First-principles data

isolated Rh adatom on single-layer MoSe2 by DFT (PBEsol) (remark: the same calculation in r2SCAN+rVV10 missed its lab check on metal adatoms) -> adsorption energy from the free atom (negative if bound) -3.542 eV
one tungsten adatom on a 1×1 commensurate zinc overlayer two atomic layers thick on Cu(100) by r²SCAN+rVV10 (remark: this method missed its lab check on metal adatoms; a lower site may have been missed; the adatom is metastable, as it's lower once it enters or rearranges the surface; the adatom is partly embedded, or the surface buckles under it; functionals disagree on its spin; the added element's arrangement is assumed) -> adsorption energy from the free atom (negative if bound) -3.851 eV
a single Sb adatom on Pt(100) by DFT (PBEsol) (remark: not checked against measurements) -> adsorption energy from the free atom (negative if bound) -6.150 eV
isolated Ni adatom on Ir(111) under 3% biaxial tensile strain by RPBE (remark: the same calculation in r2SCAN+rVV10 missed its lab check on metal adatoms) -> adsorption energy from the free atom (negative if bound) -3.746 eV
single Mo adatom on one pseudomorphic layer of Ru grown on W(110) by RPBE (remark: the same calculation in r2SCAN+rVV10 missed its lab check on metal adatoms; the clean slab's structure differs between functionals; the added element's arrangement is assumed) -> adsorption energy from the free atom (negative if bound) -4.639 eV
Sb/Al(100) (single adatom) by r²SCAN+rVV10 (remark: not checked against measurements) -> adsorption energy from the free atom (negative if bound) -3.700 eV
single Co adatom on Mo(110) with Mg in a quarter of its top layer by RPBE (remark: the same calculation in r2SCAN+rVV10 missed its lab check on metal adatoms; functionals disagree on its spin; the added element's arrangement is assumed) -> adsorption energy from the free atom (negative if bound) -4.037 eV
isolated Mo adatom on Au(111) under 3% biaxial tensile strain by RPBE (remark: the same calculation in r2SCAN+rVV10 missed its lab check on metal adatoms; a lower site may have been missed; the adatom is metastable, as it's lower once it enters or rearranges the surface; functionals disagree on its spin) -> adsorption energy from the free atom (negative if bound) -2.822 eV